Computed values

formula, space group, system, functional, result
WMoS4, -, 2D sheet, PBEsol, EA 4.05 eV
Ge3Hf3N8, P-6, -1% biaxial strain in the (0001) plane, PBEsol, strain-induced change in total energy 2.380 meV atom⁻¹; average in-plane stress (tensile positive) -2.403 GPa
Ni4GeSi3, P21, -1.5% biaxial strain in the (001) plane, CHGNet 0.3.0 (machine-learned potential), atomic volume 12.4 Å^3/atom
SiPbN2F2, Cmmm, at 7.5 GPa, CHGNet 0.3.0 (machine-learned potential), atomic volume 11.7 Å^3/atom